First-principles data

Compound, Space group, Method, Remark, Au3Ag–Cd3Ag mixing energy (Cmmm endmembers as reference) [meV per atom]
monoclinic Cd3Au3Ag2, C2/m, MS-PBEl, doubtful: it includes the strain energy of another functional's geometry, -114.7